First-principles data

According to GGA-PBEsol, ordered Zn0.25Cd0.75Te (space group R3m, rhombohedral) has a C13 of 28.90 GPa, a C33 of 74.53 GPa, a C44 of 13.67 GPa, a Poisson's ratio from the Hill-averaged bulk and shear moduli of 0.337, a longitudinal sound velocity vl (polycrystalline) of 3.308 km s⁻¹ and a polycrystalline transverse sound velocity of 1.639 km s⁻¹.
According to MACE-MPA-0 (machine-learned potential), Sc8Te7S5 (space group C2) has a ΔEf of -1.48 eV/atom.
According to GGA-PBEsol, CaCo3ZnAl (space group P2/m, monoclinic) has a ΔEf of -0.13 eV/atom.
At the rVV10 level, Si2Se (space group Cmcm, orthorhombic) (at 2 GPa) shows a lowest optical phonon frequency at Γ (imaginary shown as negative) of 63.70 cm-1.
At the r²SCAN level, Zr6WPt (space group I4/mmm) (-1.6% uniaxial strain along [110]) shows a DOS within ~0.2 eV of EF of 1.027 states/eV per atom, an E(ε) − E(0) of 2.416 meV atom⁻¹ and a uniaxial tensile stress (negative in compression) of -2.347 GPa.
According to vdW-DF-C09, SnCdSe2 (space group P-4m2, tetragonal) has a theoretical Eg^dir of 0.683 eV.
According to r²SCANh, Se4I4Br3Cl (space group P1) (remark: doubtful: it includes the strain energy of another functional's geometry) has an energy of mixing ΔE_mix (reference states: SeICl and SeIBr, both in space group P1) of 1.557 meV atom⁻¹.
According to GGA-PBEsol, Cu2CdPbS4 (space group I-42m) (on the lattice of Cu2CdGeS4) has a lowest optical phonon frequency at Γ (imaginary shown as negative) of 31.16 cm-1.
According to PET-OMat-S (machine-learned potential), Ge7C9 (space group P3m1, trigonal) has a cell volume per atom of 11.6 A^3/atom.
According to HSE06, Ba10LaEu (space group I4/mmm) has a magnetic moment per atom of 0.54 μB per atom.
According to HSE06, Gd3ScO (space group Pm-3m) (remark: not the ground state) has a theoretical band gap of 0.00 eV.
According to r²SCAN, CoPdAg2In (space group P3m1) (+1.6% biaxial strain in the (0001) plane) has a strain perpendicular to the (0001) plane of -1.387 %.
According to GGA-PBEsol, Pd3Al (space group I4/mmm, tetragonal) has an orientation-averaged ρλ product of 10.70 10⁻¹⁶ Ω m², a ρλ figure of merit for basal-plane transport of 13.03 10⁻¹⁶ Ω m², an out-of-plane (c-axis) ρλ product of 7.881 10⁻¹⁶ Ω m² and a Poisson's ratio from the Hill-averaged bulk and shear moduli of 0.386.
According to GGA-PBEsol, Cu6SnWSe4S4 (space group Imm2, orthorhombic) (+1.6% biaxial strain in the (010) plane) has a cell volume per atom of 20.9 A^3/atom.
At the GGA-PBEsol level, Ta2Nb2CN3 (space group Pmm2, orthorhombic) shows a lowest optical phonon frequency at Γ (imaginary shown as negative) of 119.0 cm-1, a λ of 0.308 and a mean free path le of conduction electrons at 300 K of 5.858 nm.
At the mBEEF level, In3GaAl2As6 (space group Pmm2, orthorhombic) (remark: doubtful: it includes the strain energy of another functional's geometry) shows a ΔEf of -0.44 eV/atom.